monoclinic Ni3PtO2(BO3)2 (space group C2/m, #12)
functional: r2SCAN+U
max. phonon frequency: 1524 cm^-1
highest zone-center longitudinal optical phonon frequency: 1473 cm^-1
average phonon frequency ⟨ω⟩: 491 cm^-1
Debye temperature θ_D from the average phonon frequency: 941 K
largest gap in the phonon spectrum: 175 cm^-1
energy of zero-point lattice vibrations: 91.2 meV/atom

Sr2Pb2EuCu3O8 (space group P4/mmm)
functional: DFT (r2SCAN)
remark: has imaginary modes; may be too low, without LO-TO splitting
max. phonon frequency: 620 cm^-1

Ba2Ru3O10 (space group C2/m)
functional: DFT (r2SCAN)
remark: has imaginary modes; may be too low, without LO-TO splitting
max. phonon frequency: 739 cm^-1

AgZnFeF6 (space group P-31c)
functional: r2SCAN+U
max. phonon frequency: 524 cm^-1
highest zone-center longitudinal optical phonon frequency: 524 cm^-1
average phonon frequency ⟨ω⟩: 248 cm^-1
Debye temperature θ_D from the average phonon frequency: 476 K
largest gap in the phonon spectrum: 16 cm^-1
energy of zero-point lattice vibrations: 46.1 meV/atom